DFT results

Ba3MgSi2 (space group Ibam); r²SCAN; energy separation between the two highest valence bands 0.09 eV
KAcSiS4 (space group P21/m); r²SCAN+rVV10; energy separation between the two highest valence bands 0.21 eV
CsYbBr3 (space group Pm-3m); r²SCAN+rVV10; energy separation between the two highest valence bands 0.00 eV
LaScTeO6 (space group P-31c); r²SCAN; energy separation between the two highest valence bands 0.00 eV
Cs2(HTe)(SeH) (space group Pm); r²SCAN+rVV10; energy separation between the two highest valence bands 0.00 eV
Sr3Be2O5 (space group P21/c); r²SCAN; energy separation between the two highest valence bands 0.02 eV
C17H16N2 (space group P-1); r²SCAN+rVV10; energy separation between the two highest valence bands 0.06 eV
brianite (Na2CaMg(PO4)2); r²SCAN; energy separation between the two highest valence bands 0.00 eV
Ba6Zn6ZrS14 (space group I4/mcm); r²SCAN+rVV10; energy separation between the two highest valence bands 0.00 eV
CdNiF6 (space group R-3); r²SCAN+U; energy separation between the two highest valence bands 0.00 eV
KLaPdO3 (space group C2/m); r²SCAN; energy separation between the two highest valence bands 0.12 eV
Sr6N2Po3 (space group I4/mmm); r²SCAN+rVV10; energy separation between the two highest valence bands 0.00 eV
RbNaAu2Se2 (space group Amm2); r²SCAN+rVV10; energy separation between the two highest valence bands 0.39 eV
Ba3Si4As6 (space group P21/m); r²SCAN+rVV10; energy separation between the two highest valence bands 0.10 eV
tetragonal neodymium orthovanadate; r²SCAN; energy separation between the two highest valence bands 0.00 eV
Tl2MgF8 (space group C2/m); r²SCAN; energy separation between the two highest valence bands 0.06 eV
TlScTe2 (space group P63/mmc); r²SCAN+rVV10; energy separation between the two highest valence bands 0.70 eV
CaPbCdO2Cl2 (space group Cm); r²SCAN; energy separation between the two highest valence bands 0.69 eV
C10H13ClN2O4S (space group C2/m); r²SCAN+rVV10; energy separation between the two highest valence bands 0.26 eV
Ba4Bi2S (space group C2/m); r²SCAN+rVV10; energy separation between the two highest valence bands 0.08 eV
SrCF (space group C2/m); r²SCAN; energy separation between the two highest valence bands 0.61 eV
Ba3SrP2N6 (space group P-3m1); r²SCAN; energy separation between the two highest valence bands 0.09 eV
Tl3Tm2SbS6 (space group C2/m); r²SCAN+rVV10; energy separation between the two highest valence bands 0.54 eV
FrK5I6 (space group C2/m); r²SCAN+rVV10; energy separation between the two highest valence bands 0.00 eV
BaSbO2F (space group Cmcm); r²SCAN; energy separation between the two highest valence bands 0.87 eV
Cs3InGa8 (space group I-4m2); r²SCAN; energy separation between the two highest valence bands 0.39 eV
C6H4LiNO3 (space group C2/c); r²SCAN+rVV10; energy separation between the two highest valence bands 0.00 eV
Pr4B4O11F2 (space group C2/c); r²SCAN; energy separation between the two highest valence bands 0.00 eV
FrLiF2 (space group C2/c); r²SCAN; energy separation between the two highest valence bands 0.00 eV
C12H28O4P2PtS4 (space group P-1); r²SCAN+rVV10; energy separation between the two highest valence bands 0.12 eV
Li2Sn(BO3)2 (space group P-3); r²SCAN+rVV10; energy separation between the two highest valence bands 0.00 eV
C6H9N3O5 (space group P-1); r²SCAN+rVV10; energy separation between the two highest valence bands 0.08 eV